r2SCAN run on hexagonal ZrNiPdAl in P6_3mc finished: ρλ product along the least favorable axis = 14.3 ×10⁻¹⁶ Ω m²
r2SCAN run on Li8Pb3 in R-3m finished: ρλ product along the least favorable axis = 49.9 ×10⁻¹⁶ Ω m²
r2SCAN run on monoclinic Sc3Ag4Al2 in C2/m finished: ρλ product along the least favorable axis = 21.6 ×10⁻¹⁶ Ω m²
r2SCAN run on rhombohedral Sc4RhAu2Zn in R-3m finished: ρλ product along the least favorable axis = 15.8 ×10⁻¹⁶ Ω m²
r2SCAN run on BaSrAgGe3 in Fmmm finished: ρλ product along the least favorable axis = 176 ×10⁻¹⁶ Ω m²
r2SCAN run on La2Co4Ge3Sb in P4mm finished: ρλ product along the least favorable axis = 26.0 ×10⁻¹⁶ Ω m²
r2SCAN run on orthorhombic CoNiZn4 in Cmmm finished: ρλ product along the least favorable axis = 25.9 ×10⁻¹⁶ Ω m²
r2SCAN run on orthorhombic RuIrZn6 in Pmm2 finished: ρλ product along the least favorable axis = 28.6 ×10⁻¹⁶ Ω m²
r2SCAN run on Sr2Ag6P5 in I4/mmm finished: ρλ product along the least favorable axis = 44.7 ×10⁻¹⁶ Ω m²
r2SCAN run on ZnSbF6 in R-3 finished: ρλ product along the least favorable axis = 37.3 ×10⁻¹⁶ Ω m²
r2SCAN+rVV10 run on rhombohedral CeAg3I8 in R-3m finished: ρλ product along the least favorable axis = 121 ×10⁻¹⁶ Ω m², degree of spin polarization of the current = -94 %
r2SCAN run on Hf4ZnAl in C2/m finished: ρλ product along the least favorable axis = 32.8 ×10⁻¹⁶ Ω m²
r2SCAN run on orthorhombic Sr3Zn2Al3 in Cmcm finished: ρλ product along the least favorable axis = 47.5 ×10⁻¹⁶ Ω m²
r2SCAN run on hexagonal ZrTa2AlC2 in P6_3/mmc finished: ρλ product along the least favorable axis = 50.3 ×10⁻¹⁶ Ω m²
r2SCAN run on tetragonal CaPt4Au8 in I4/mmm finished: ρλ product along the least favorable axis = 14.2 ×10⁻¹⁶ Ω m²
r2SCAN+rVV10 run on orthorhombic Sr3Bi5 in Fdd2 finished: ρλ product along the least favorable axis = 58.0 ×10⁻¹⁶ Ω m²
r2SCAN run on orthorhombic Ti2Fe3Si4 in Cmce finished: ρλ product along the least favorable axis = 46.6 ×10⁻¹⁶ Ω m², degree of spin polarization of the current = 0.0 %
r2SCAN run on orthorhombic YZrZn4 in Pmmm finished: ρλ product along the least favorable axis = 17.7 ×10⁻¹⁶ Ω m²
r2SCAN run on rhombohedral Ag7ZnF12 in R-3 finished: ρλ product along the least favorable axis = 108 ×10⁻¹⁶ Ω m², degree of spin polarization of the current = -100 %
r2SCAN run on orthorhombic TiRhGe in Ima2 finished: ρλ product along the least favorable axis = 51.9 ×10⁻¹⁶ Ω m², degree of spin polarization of the current = 17 %
r2SCAN run on SrGeN in P4/nmm finished: ρλ product along the least favorable axis = 104 ×10⁻¹⁶ Ω m²
r2SCAN run on Zr6RhCu5 in Cmmm finished: ρλ product along the least favorable axis = 15.7 ×10⁻¹⁶ Ω m², degree of spin polarization of the current = -31 %
r2SCAN run on hexagonal ScRh6Sn4 in P-6m2 finished: ρλ product along the least favorable axis = 24.3 ×10⁻¹⁶ Ω m²
r2SCAN run on monoclinic La2Cu2Ga3 in C2/m finished: ρλ product along the least favorable axis = 19.4 ×10⁻¹⁶ Ω m²